First-principles data

eta2-AlCu (space group C2/m), +2.25% biaxial strain in the (001) plane, other dimensions held
functional: PBEsol
density of states within about 0.2 eV of the Fermi level: 0.216 states/eV per atom
energy relative to the unstrained cell: 11.40 meV/atom
mean in-plane stress, positive in tension: 5.863 GPa

C4H10N4Se2 (space group No. 2), under 4 GPa
functional: HSE06+D3
remark: doubtful
hole mass (harmonic mean over directions): 1.417 m_e